Computed values

Task: estimate the rev-vdW-DF2//r²SCAN+rVV10 result for the etch step (*O)2SiF(OH) + HCl(g) → (*O)2SiClF + H2O(g) (HCl replacing OH) on amorphous SiO$_{2}$ surface with an OH density of 4.1 nm⁻² (at a site where one Si atom starts bonded to F at 1.59, O at 1.59, O at 1.61, O at 1.63 Å, 1.45 nm² cell) (remark: not checked against measurements; one patch of a glass that a learned potential made; one site of one small amorphous model; the reference surface relaxed to a lower form; the surface is metastable, as it has a lower form).
Answer: ΔE$_{ads}$ before reaction (negative if bound) -0.47 eV